Computed values

r2SCAN run on alpha-PbO2-type GeO2 (Pbcn), (011) surface finished: γ_surf = 1.4 J m⁻²
r2SCAN+rVV10 run on hexagonal Cs₃O (tricesium monoxide) (P6₃/mcm), (11-21) slab finished: γ_surf = 0.1 J m⁻²
r2SCAN run on orthorhombic magnesium zinc selenide Mg₄ZnSe₅(100) surface (Cmc2₁) finished: γ_surf = 0.5 J m⁻²
r2SCAN run on L21 Co₂MnSi(331) surface finished: γ_surf = 2.6 J m⁻²
r2SCAN run on tetragonal intermetallic Hf₄Al₅(001) surface (I4/mmm) finished: γ_surf = 1.9 J m⁻²
r2SCAN run on monoclinic intermetallic Fe₈Ga₂Sn(201) surface (C2/m) finished: γ_surf = 1.6 J m⁻²
r2SCAN run on cubic intermetallic Sc₂RuIr(111) surface (Fm-3m) finished: γ_surf = 2.3 J m⁻²
r2SCAN run on tetragonal yttrium hafnium nitride YHf₂N₃(110) surface (I4/mmm) finished: γ_surf = 1.3 J m⁻²
r2SCAN+rVV10 run on hexagonal magnesium gallium germanide Mg₆GaGe₂(20-21) surface (P-62m) finished: γ_surf = 0.9 J m⁻²
r2SCAN run on tetragonal MgHgSnSiP₄(121) surface (I-4) finished: γ_surf = 0.8 J m⁻²
r2SCAN run on tetragonal barium lanthanum palladium oxide BaLa₂PdO₅(111) surface (P4/mbm) (remark: may be polar) finished: γ_surf = 1.3 J m⁻²
r2SCAN run on orthorhombic holmium iridium silicide HoIrSi₂(100) surface (Cmcm) finished: γ_surf = 1.7 J m⁻²
r2SCAN+rVV10 run on Cd2Zn2TeSe3 (C2), (11-1) surface finished: γ_surf = 0.5 J m⁻²
r2SCAN run on HgCdTe2 (R3m), (01-15) surface (remark: may be polar) finished: γ_surf = 0.3 J m⁻²
r2SCAN run on orthorhombic intermetallic TiFe₁₄Al(201) surface (Cmmm) finished: γ_surf = 2.5 J m⁻²
r2SCAN run on CaHgSn (P63mc), (10-12) surface finished: γ_surf = 0.7 J m⁻²